DFT (PBEsol) run on hexagonal CoCu(10-10) surface [P63/mmc, No. 194], 6.4 Å film finished: calculated bandgap = 0.0 eV
DFT (PBEsol) run on BaAg2HfO4 [C2/m], (010) surface, 5.1 Å film finished: E_surf = 0.8 J/m^2